an independent-particle absorption spectrum (r2SCAN, shifted to HSE06's gap) run on Sr2Al2O5 (space group Pbca), gap: HSE06, wavelength: 589, thickness: 500 finished: theoretical energy of the absorption threshold above the fundamental gap = 0.39 eV, n at 589 nm = 1.73, optical birefringence at 589 nm = 0.019